According to r2SCAN, orthorhombic O6TeY2 (P212121) has an energy separation ΔE to the next valence band of 0.00 eV. At the r2SCAN level, CdGa4As4S (R3m) shows an energy separation ΔE to the next valence band of 0.00 eV. According to r2SCAN, tetragonal Al2CO (I-42d) has an energy separation ΔE to the next valence band of 0.00 eV. At the r2SCAN+rVV10 level, hexagonal FrPSn (P63mc) shows an energy separation ΔE to the next valence band of 1.10 eV. At the r2SCAN+rVV10 level, Sr4BiNTe (Cmcm) shows an energy separation ΔE to the next valence band of 0.00 eV. According to r2SCAN, MgScO(BO3) (Pmc21) has an energy separation ΔE to the next valence band of 0.00 eV. At the r2SCAN+rVV10 level, monoclinic BKNaP2Rb (C2/m) shows an energy separation ΔE to the next valence band of 0.06 eV. According to r2SCAN+rVV10, trigonal BaBr6Pb2 (P-31m) has an energy separation ΔE to the next valence band of 0.19 eV. At the r2SCAN+rVV10 level, tetragonal Cl6IrK2Na (I4/m) shows an energy separation ΔE to the next valence band of 0.00 eV. According to r2SCAN, triclinic AgH2PS4 (P1) has an energy separation ΔE to the next valence band of 0.03 eV. According to r2SCAN, rhombohedral B2O6SnZr (R-3) has an energy separation ΔE to the next valence band of 1.27 eV. According to r2SCAN, spinel CdEr2S4 has an energy separation ΔE to the next valence band of 0.00 eV. At the r2SCAN+rVV10 level, orthorhombic CsLaTe3Zn (Cmcm) shows an energy separation ΔE to the next valence band of 0.00 eV. According to r2SCAN+rVV10, monoclinic C6H8N2O (P21/c) has an energy separation ΔE to the next valence band of 0.00 eV. According to r2SCAN+rVV10, tetragonal Cd2GeSe4 (I-4) has an energy separation ΔE to the next valence band of 0.00 eV. According to r2SCAN+rVV10, monoclinic B2Cs4S5 (Cm) has an energy separation ΔE to the next valence band of 0.43 eV.